According to HSE, Hf3Zr3FeSb2 [P-62m] has a density of electronic states g(E) within roughly 0.2 eV on either side of the Fermi level of 0.555 states/eV per atom.
At the r2SCAN+rVV10 level, ordered Ta0.75Nb0.25 [Cmcm] (+3.38% shear strain between [001] and [100]) shows a density of electronic states g(E) within roughly 0.2 eV on either side of the Fermi level of 1.254 states/eV per atom.
At the SG4 level, ScZrP2 [R-3m] (+2.4% uniaxial strain along [0001], other dimensions held) shows a density of electronic states g(E) within roughly 0.2 eV on either side of the Fermi level of 0.384 states/eV per atom, an average v_F of 6.215 10⁵ m/s, an elastic strain energy of 5.837 meV per atom and a σ (uniaxial, tension positive) of 4.418 GPa.
At the HSEsol level, TaIr3Al2 [P4/mmm] shows a density of electronic states g(E) within roughly 0.2 eV on either side of the Fermi level of 0.195 states/eV per atom.
At the vdW-DF3-opt2 level, niobium monoselenide [P4/nmm] shows a density of electronic states g(E) within roughly 0.2 eV on either side of the Fermi level of 0.955 states/eV per atom.
According to OFR2, 1T-palladium diselenide [P-3m1] has a density of electronic states g(E) within roughly 0.2 eV on either side of the Fermi level of 0.394 states/eV per atom and an average v_F of 5.277 10⁵ m/s.
At the LDA level, tungsten tetraboride [Immm] (+2.25% shear strain between [100] and [010]) shows a density of electronic states g(E) within roughly 0.2 eV on either side of the Fermi level of 0.094 states/eV per atom.
According to GGA-PBEsol, BaMn2Si2 [I4/mmm] has a density of electronic states g(E) within roughly 0.2 eV on either side of the Fermi level of 0.769 states/eV per atom and a highest spin magnetic moment among all atomic sites of 2.496 μB.